- Be3CuNiCo2 (I4mm): r²SCAN magnetic moment 0.47 μB per atom
- Co3VTi2H5 (P4/nmm): r²SCAN (remark: the magnetic order is undecided) magnetic moment 0.50 μB per atom
- Mo2PtCuS6 (P-3m1): r²SCAN+rVV10 (remark: the magnetic order is undecided) magnetic moment 0.00 μB per atom
- MgMn2MoO6 (Ibca): r²SCAN+U magnetic moment 0.20 μB per atom
- YNiHfN3 (Imm2): r²SCAN magnetic moment 0.00 μB per atom
- Mg5O3Se2 (P-42m): r²SCAN+rVV10 magnetic moment 0.00 μB per atom
- FeB (Cmcm): r²SCAN magnetic moment 0.96 μB per atom; vs observed: FeB (FeB type, Pnma): saturation moment per atom = 0.56 μB (bulk magnetic measurements)
- RhAl2Se5 (C2/m): r²SCAN+rVV10 magnetic moment 0.00 μB per atom